DFT results

Formula; Symmetry; Case; Functional; Result
La2RuAlO6; I4/m; +1.5% biaxial strain in the (001) plane; GGA-PBE; "DOS within ~0.2 eV of EF 0.397 states/eV per atom; degree of spin polarisation around EF -90.47 %; highest spin magnetic moment among all atomic sites 0.541 Bohr magnetons"
monoclinic AlNbO4; No. 12; [100] axis strained uniaxially by -1.2%; LAK; V/N 11.8 Å³ per atom
trigonal GeSi3C3Sn; No. 156; -; rVV10; DOS within ~0.2 eV of EF 0.223 states/eV per atom
CsAlSiO4; P63; -; r²SCAN; formation enthalpy -3.06 eV atom⁻¹